Compound & Case & Method & Remark & Result \\
\hline
Re-doped Σ3(110) twist grain boundary in bcc molybdenum & 1 solute atom per 0.84 nm² & DFT (PBEsol) & only its sign in r2SCAN was checked against measurements & Rice-Wang change in the work of separation per solute atom (negative if embrittling) (solute left where the cleavage finds it) 0.15 eV \\
Sn at the (10-11)[1-210] symmetric tilt grain boundary in hcp Ru & one solute atom per 0.66 nm² & DFT (PBEsol) & only its sign in r2SCAN was checked against measurements & Rice-Wang change in the work of separation per solute atom (negative if embrittling) (solute left where the cleavage finds it) -2.08 eV \\
carbon at a Σ = 17 (410)[001] symmetrical tilt boundary in an fcc copper bicrystal & 1 solute atom per 0.79 nm² & DFT (PBEsol) & only its sign in r2SCAN was checked against measurements & Rice-Wang change in the work of separation per solute atom (negative if embrittling) (solute at its most stable site on either fracture surface) -0.05 eV \\